First-principles data

| Crystal | Symmetry | System | Theory | Remark | Result |
|---|---|---|---|---|---|
| InGaZnO4 quenched into the amorphous state at 3 K ps⁻¹ | - | In atom (with a share of the trapped electrons; neighbours O at 2.11, 2.12, 2.22 and 2.41 Å; nearest metal In at 2.88 Å; 4.34 Å from the defect) at interstitial H (charge -1; as a hydroxyl; nearest metals Ga at 2.5 Å, Zn at 2.5 Å, In at 2.6 Å, In at 2.6 Å and Zn at 3.3 Å) | HSE06 on r2SCAN geometries | such values missed their lab check, which had only other elements; a learned potential made the glass; it may ionize in a larger cell; metals trap two of the electrons, and in HSE06 such forms are almost never as stable as charge +1 | quadrupole coupling C_Q of ¹¹⁵In -285 MHz; field-gradient asymmetry η 0.52 |
| capture of a free electron by vapor-phase PH2(NCO) with dissociation to PH2⁻ + NCO | - | - | ωB97M-V//ωB97X-D3(BJ) | not checked against measurements | thermochemical threshold energy at 0 K 2.37 eV |
| 2H-moly disulfide | No. 194 | zinc interstitial | DD-RSH-CAM | - | distance from the Zn atom to its nearest neighbour, S (charge 0) 2.46 Å |
| gaseous RhF⁻ | - | quartet, anion of: rhodium monofluoride | ωB97X-D3(BJ) | a ground state's spin is unsure | zero-point energy 0.024 eV; harmonic wavenumber 385 cm-1 |
| F on O's site in amorphous In-Ga-Zn oxide (In:Ga:Zn = 1:4:1) | - | at an O site originally bonded to Ga at 1.83 Å, Ga at 1.92 Å, Ga at 2.15 Å, Fermi level at the conduction band minimum, against ½F2 and ½O2 | r²SCAN | a learned potential made the glass; not checked against measurements; one site in one model | formation energy (charge +1) -0.49 eV |
| the gas-phase reaction GeMe3(NCO) → GeMe3 + NCO | - | - | a collision-limit estimate on CCSD(T)//PBE0-D3(BJ) | not checked against measurements | log10 of an upper bound on the high-pressure rate constant in s⁻¹ (200 °C) -31.0; log10 of an upper bound on the high-pressure rate constant in s⁻¹ (300 °C) -22.4; log10 of an upper bound on the high-pressure rate constant in s⁻¹ (400 °C) -16.4 |
| Sn_In + H near the interface of amorphous Al2O3 on amorphous In3GaZn2O8 | - | at a depth of 6.6 Å in amorphous In3GaZn2O8 from interface 1 | HSE | one site in one model; not checked against measurements | passivation reaction energy (negative if exothermic) exchanging atoms with H2 molecules (Fermi level at mid-gap of amorphous In3GaZn2O8) -1.76 eV |
| H-atom loss on electron ionization of gaseous (CF3)2C=CH2 (products: (CF3)2CCH⁺ + H + 2 e⁻) | - | parent molecule: hexafluoroisobutene | PBE0-D3(BJ)//ωB97X-D3(BJ) | - | thermochemical threshold energy at 0 K 14.41 eV |
| gas-phase electron-impact dissociative ionization e + RhH(OAc)2 → RhH(OAc)⁺ + OAc + 2e | - | - | ωB97M-V//ωB97X-D3(BJ) | not checked against measurements | thermochemical threshold energy at 0 K 12.03 eV |
| decomposition of adsorbed Rh(C2H4)F5 to adsorbed RhF5 and adsorbed C2H4 on Al/Rh-terminated RhAl(110) | - | - | harmonic transition-state theory on optB88-vdW//rev-vdW-DF2 | the same calculation in rev-vdW-DF2 missed its lab check on barriers; only an estimate, as no saddle converged; further bonds break past the saddle | log10 of the forward rate constant in s⁻¹ (200 °C) 3.3; log10 of the forward rate constant in s⁻¹ (300 °C) 5.2; log10 of the forward rate constant in s⁻¹ (400 °C) 6.6; log10 of the backward rate constant in s⁻¹ (300 °C, per site at unit coverages) -6.5 |
| the second intermediate in the aqueous oxidation of the Ge-Si bond of Ge(SiH3)(OH)2-SiH3 (a cluster model of SiGe) by H2O2 | - | 6 further explicit waters, etchant at 1 mol/L, multistep oxidation; at this point: with the bond broken and nothing in its place | B3LYP-D4/C-PCM | - | Ge-Si distance (bond to the leaving group) 4.095 Å |
| the product complex of the gas-phase ligand exchange Co(tmeda)Cl2 + AlH3 → CoH(tmeda)Cl + AlH2Cl | - | quartet; tmeda: tetramethylethylenediamine | PW6B95-D3(BJ)//ωB97X-D3(BJ) | not checked against measurements | enthalpy at 298 K relative to the separated reactants -138.1 kJ/mol |